Computed values

Crystal  Case  Functional  Remark  Result
Se vacancy near the interface of h-BN on monolayer WSe2  1.6 Å into the monolayer WSe2 from interface 2, at a site bonded to 3 W  HSE06+D3(BJ)  one site in one model; not converged with the cell's size; this method missed its lab check  vertical level above valence band of monolayer WSe2 (charge 0 to -1) 1.41 eV; relaxation energy after the vertical transition from charge 0 to -1 0.15 eV; vertical level above valence band of monolayer WSe2 (charge -1 to 0) 1.12 eV; relaxation energy after the vertical transition from charge -1 to 0 0.14 eV; mass-weighted atomic displacement on charge capture or emission, ΔQ (0/-1) 7.8 amu^½ Å
Se vacancy near the interface of amorphous HfO2 on monolayer WSe2  1.6 Å into the monolayer WSe2 from interface 2, at a site bonded to 3 W  HSE06+D3(BJ)  one site in one model; this method missed its lab check; includes rebonding  vertical level above valence band of monolayer WSe2 (charge -1 to -2) 2.01 eV; relaxation energy after the vertical transition from charge -1 to -2 0.28 eV; vertical level above valence band of monolayer WSe2 (charge -2 to -1) 1.48 eV; relaxation energy after the vertical transition from charge -2 to -1 0.25 eV; mass-weighted atomic displacement on charge capture or emission, ΔQ (-1/-2) 7.5 amu^½ Å